Computed values

## anticotunnite Li2O, at 8 GPa
HSE06+BSE results
binding energy of the lowest direct exciton: 1.052 eV
energy of the lowest bright exciton: 7.345 eV
refractive index at 589 nm with excitons: 1.784
measured: Li2O (cubic, Fm-3m) at ambient pressure: refractive index = 1.644 (at 589 nm, 298 K)